Simulation summary

Calculations on the (102) facet of orthorhombic rhodium silicide in Pnma (outer planes as cut: Rh/Rh/Si/Rh at depths of 0.0/0.5/1.1/1.4 Å, axes: 5.6 × 3.1 × 6.4 Å) with optB88-vdW//rev-vdW-DF2 (remark: not checked against measurements) yield an electron work function of 4.6 eV.

With r²SCAN with HSE06 band edges, we obtain for the Si interstitial in cubic boron arsenide (growth conditions chosen to minimise the dopant's formation energy, Si chemical potential -0.33 eV referenced to the element) (remark: a lower state may be missing; not checked against measurements) an E_f(q = +2, EF = E_VBM) of 6.46 eV, an E_f(q = +1, EF = E_VBM) of 7.54 eV, an E_f(q = 0, EF = E_VBM) of 8.38 eV, an E_f(q = -1, EF = E_VBM) of 9.89 eV, an E_f(q = -2, EF = E_VBM) of 12.07 eV and a defect formation enthalpy with the Fermi energy at midgap of 8.29 eV.

With HSE06 (partly with r²SCAN force constants) + T-matrix and Boltzmann transport, we obtain for an As dopant on an O site in alpha-gallium(III) oxide in R-3c (charge state -1, free-carrier scattering neglected, defect concentration 1 × 10²⁰ cm⁻³, directionally averaged) (remark: the same calculation in r2SCAN missed its lab check on dopants that give free carriers; the defect's scattering is probably a little low) a reduction in lattice thermal conductivity at 300 K of 30 % and an additional thermal resistivity at 300 K of 29 m K/kW.

With r²SCAN+rVV10, we obtain for clean p(2×2) Ge(100) with tilted (buckled) surface dimers and adsorbed SiI4 (molecularly adsorbed at 0.78 per nm²) (remark: this method missed its lab check; partly dissociated, with a bond stretched by over 18%; at best metastable, as a reacted form is lower in r2SCAN+rVV10) an energy of adsorption, negative when adsorption is favorable of -1.75 eV.

Calculations on the gas-phase ligand exchange Ir(MeCp)(chd) + AlH3 → IrH(chd) + AlH2(MeCp) (chd: 1,3-cyclohexadiene) with ωB97M-V//ωB97X-D3(BJ) (remark: not checked against measurements) yield a singlet TS enthalpy at 298 K with respect to the isolated reactants (step 1 of 2) of 29.1 kJ mol⁻¹.

Calculations on the reaction of adsorbed RuCl4 with adsorbed AlH3 to form adsorbed AlH3Cl and RuCl3 on Ru(0001) with optB88-vdW//rev-vdW-DF2 (remark: this method puts whole depositions too far uphill) yield a reaction energy for separately adsorbed reactants and products of -0.39 eV.

With DFT-HSE06, we obtain for the Ni interstitial in wurtzite cadmium selenide in P6_3mc (remark: a lower state may be missing; a charge may not be stable; this method missed its lab check on levels) a ZPL energy for electron capture by the +2 charge state of 1.42 eV.

With HSE06 ΔSCF on r²SCAN geometries, we obtain for an In atom (with a share of the trapped electrons; neighbours O at 2.18, 2.19, 2.20 and 2.23 Å; nearest metal In at 2.86 Å; 1.82 Å from the defect) at an O vacancy (charge 0; the missing O was bonded to 3 In; nearest metals In at 1.8 Å, In at 1.8 Å, In at 2.5 Å, In at 3.4 Å and In at 3.7 Å) in non-crystalline In2O3 (remark: not checked against measurements; a learned potential made the glass) an EB(In 3d) − ⟨EB(In 3d, defect-free film)⟩ of 0.18 eV.

With ωB97M-V//ωB97X-D3(BJ), we obtain for gaseous MoMeCl5 (name: pentachloro(methyl)molybdenum) (remark: not checked against measurements) a vertical ionization energy of 9.96 eV, an adiabatic ionization energy (rearranged cation) of 6.66 eV and a vertical first electron affinity of 4.18 eV.

Calculations on an H atom (of a hydroxyl; nearest O at 0.985 and 1.79 Å; its O has Ga at 1.92 Å (which has 4 O), Zn at 2.01 Å (4 O)) at interstitial H (charge -1; as a hydroxyl; nearest metals Ga at 2.4 Å, Zn at 2.5 Å, Zn at 2.5 Å, Zn at 2.6 Å and Zn at 3.0 Å) in amorphous oxide of Ga and Zn in the atomic ratio 1:5 with LAK on r²SCAN geometries (remark: such values missed their lab check, which had only other elements; a learned potential made the glass; it may ionize in a larger cell; metals trap two of the electrons, and in HSE06 such forms are almost never as stable as charge +1; includes a lasting rearrangement of the glass) yield a nuclear quadrupole coupling constant C_Q of ²H of 0.228 MHz and a η (EFG) of 0.03.

Calculations on substitutional C on the P sublattice at an anti-phase boundary on (110) in cubic indium(III) phosphide in F-43m (after in-plane rigid-body translation from the ideal configuration, in the -1 charge state) with PBEsol on r²SCAN geometries (remark: not checked against measurements; the reference site may not be converged) yield a segregation energy at the site closest to the fault plane (negative = bound) of -0.232 eV.

Calculations on an N atom (bonded to 3 Si) of intact adsorbed trisilylamine on Mo(110), with half a layer of O in threefold hollows (2×1) (coverage 0.89 per nm²) with RPBE ΔSCF on r²SCAN+rVV10 geometries (remark: its lab check passed, but had no case like this; at best metastable, as a reacted form is lower) yield a N 1s core-level binding energy (CLBE, Fermi-level reference, aligned to one measured peak) of 398.11 eV.

Calculations on gaseous TiCpBr (name: bromo(cyclopentadienyl)titanium) with ωB97M-V//ωB97X-D3(BJ) (remark: a ground state's spin is unsure) yield a Ti 3d character of the excess-electron orbital in the relaxed anion of 89 %, a C 2p character of the excess-electron orbital in the relaxed anion of 10 % and an RMS radius of the excess-electron orbital in the relaxed anion of 1.4 Å.

With DFT-HSE06, we obtain for a Cu substitutional in silicon (spin state with total moment 1 μB for defect charge 0 and 0 μB for defect charge -1) (remark: the spin is unsure; a lower electronic state was found; the carrier changes its orbital on the way; such barriers missed their lab check, and real ones can be far lower) a Marcus activation energy for electron capture by the defect in charge state 0 of 0.33 eV and a Marcus-theory energy barrier to hole capture, initial charge -1 of 0.10 eV.

Calculations on a ferroelectric Pca2_1 Hf0.5Zr0.5O2(001) film sandwiched between Mo(110) electrodes under short-circuit conditions (8 cation planes thick, ordered alloy, bcc Mo strained to fit the film, abrupt single-domain model, polarization counted from cubic fluorite, with La in place of all the outermost cations and 1/2 O removed for each outermost cation at its top interface, polarized away from the top interface, at the interface that the polarization points away from) with r²SCAN+rVV10 (remark: not checked against measurements; the film reconstructed here) yield a N_contacts/A for O(film)–Mo(electrode) of 12.6 per nm², a shortest O(film)–Mo(electrode) distance of 2.05 Å, an average O–Mo contact length (O in the film, Mo in the electrode) of 2.14 Å, a N_contacts/A for La(film)–Mo(electrode) of 30.3 per nm², a shortest La(film)–Mo(electrode) distance of 3.17 Å and an average La–Mo contact length (La in the film, Mo in the electrode) of 3.79 Å.

With scalar-relativistic r²SCAN, we obtain for an isolated neutral Cd–Xe atom pair (lowest-energy spin-unrestricted solution found) a ⟨S**2⟩ at r = 0.35 Å of 0.00, a ⟨S**2⟩ at r = 0.4 Å of 0.00, a ⟨S**2⟩ at r = 0.45 Å of 0.00, a ⟨S**2⟩ at r = 0.5 Å of 0.00, a ⟨S**2⟩ at r = 0.6 Å of 3.01 and a ⟨S**2⟩ at r = 0.7 Å of 6.01.

With DFT-PBEsol, we obtain for the Σ5 (310)[001] symmetric tilt GB in CsCl-type NiAl with Ru on Ni sites (solute concentration per unit boundary area: 1.29 nm⁻²) (remark: not checked against measurements) a segregation energy from the same sort of site in bulk NiAl (negative if bound) at the most stable site of -0.36 eV.

With LAK + Landauer transport, we obtain for the bcc W(110) / Mo-terminated A15 Mo3Si(001) junction (stacking from bottom to top, 20:6 coincidence cell, strain ≤ 1.7%, close-packed rows rotated by 10° from one crystal to the next) (remark: the same calculation in r2SCAN missed its lab check on sharp joins of pure metals; an idealized interface; may not be converged; a lower structure may exist) a specific resistance (resistance × area) of 1.92 fΩ m², a R̄ (incident from bottom W) of 56.4 %, a mean interface reflection probability for electrons from the upper Mo3Si of 62.1 % and a ballistic Landauer conductance per unit area of 0.3079 ×10¹⁵ S/m².

With r²SCAN+rVV10, we obtain for a neutral As atom on Si's site in 4H-SiC(0001) with an adlayer of H (in-plane supercell area of 0.98 nm²) a mean length of the As atom's bonds to the host (in the top atomic layer, without that site's H) of 2.01 Å.

With B3LYP-D4/C-PCM with no outer waters, we obtain for [In(HP2O7)(OH)(H2O)3]- (solvent: water) (octahedral, singlet, ligand bound by 2 phosphoryl O, protonated at phosphoryl O; ligand, in any protonation state: pyrophosphate) a highest harmonic vibrational frequency of 3812 cm^-1.

Calculations on an F atom (in F5Mo; bonded to Mo, and to Ni of the surface) of reacted MoF6 (split into F4Mo (on Ni and Si) and 2 × F (on Si)) on pristine NiSi(010) in the Pnma setting with b as the smallest lattice parameter (adsorbed at an areal density of 0.89/nm²) with PBEsol ΔSCF on r²SCAN+rVV10 geometries (remark: not checked against measurements; the thin slab distorts; the surface is metastable, as it has a lower form; other products may be lower) yield a F 1s BE shift (after adding the work function of the surface without adsorbates, reference: F attached to Mo in MoF6 vapor) of -4.25 eV.

Calculations on thermal-mode ALD Rh on Rh(111) (precursor: Rh(CH2CHCH2)3, co-reactant: O2) (doses: 10 Pa for 2 s then 100 Pa for 10 s, with 5 s purges) with a mean-field microkinetic model on r²SCAN+rVV10//rev-vdW-DF2 (worse than guessing on published processes) (remark: this model missed its lab check; depends on steps whose barriers are unknown; the model has no sink for the precursor's carbon, so any that stays limits growth; the slab's lower magnetic state isn't used; self-limited growth) yield a net Rh growth per cycle at 300 °C of 1.5 atoms/nm² and a net Rh growth per cycle at 400 °C of 1.7 atoms/nm².

With HSE06 on r²SCAN geometries, we obtain for an O atom (bonded to 2 Ga and 1 Zn; 3.17 Å from the defect) at interstitial H (charge +1; as a hydroxyl; nearest metals In at 2.6 Å, Zn at 2.7 Å, Zn at 2.7 Å, Zn at 2.7 Å and Ga at 3.3 Å) in low-density non-crystalline InGaZnO4 (mass density 5.24 g/cm³) (remark: such values missed their lab check; a learned potential made the glass) a C_Q (e²qQ/h) of ¹⁷O of 5.03 MHz.

With DFT-PBEsol, we obtain for Cl substituting for Mo at the coincidence interface of tetragonal MoSi2(110) with β-Si3N4(0001) (solute coverage 1 atom per 0.53 nm², 3:1 coincidence cell, 29.9° rotation, Si3N4 strained 3.1% and 2.8%) (remark: the same calculation in r2SCAN missed its lab check; an idealized interface, with no sites tried inside the Si3N4; the fracture surfaces are metastable; includes a transfer of charge that parted faces wouldn't have) a change in ideal work of separation per segregant atom, Rice-Wang thermodynamic model, segregant on the Si3N4 fracture surface (negative if embrittling) of -1.03 eV.